Simulation summary

formula & space group & experimental value & theory & net magnetic moment μ [μB/atom] \\
\hline
AlOSCl$_5$ & P2$_1$/m, monoclinic & - & r2SCAN+D4 & 0.00 \\
mercury tungstate & I4$_1$/a, tetragonal & - & r2SCANh & 0.00 \\
RbCaAs & Pnma & - & r2SCAN+rVV10 & 0.00 \\
LiScSiO$_4$ & Pnma, orthorhombic & - & HSE06 & 0.00 \\
MnCoSi & P-3m1 & - & r2SCAN+rVV10 & 0.67 \\
hematite (ferric oxide) & - & saturation moment per atom = 0.002 μB (α (hematite), in a saturating field, along perpendicular to [111], weak ferromagnetic moment of canted antiferromagnet) & PBE & 0.00 \\
RbCrCl$_3$ & Cmcm, orthorhombic & - & r2SCANh & 0.00 \\
K2Mg2W2O9 & P321 & - & r2SCAN+rVV10 & 0.00 \\